Computed values

We ran HSE06 on r2SCAN geometries on an O atom (bonded to 3 In; 3.12 Å from the defect) at interstitial H (charge -1; as a hydroxyl; nearest metals Ga at 2.4 Å, Ga at 2.4 Å, In at 2.6 Å, In at 2.7 Å and In at 2.9 Å) in a-InGaZnO₄ (cooling rate 3 K/ps) (remark: such values missed their lab check; a learned potential made the glass; metals trap two of the electrons, and in HSE06 such forms are almost never as stable as charge +1) and found that its quadrupole coupling C_Q of ¹⁷O is 4.53 MHz.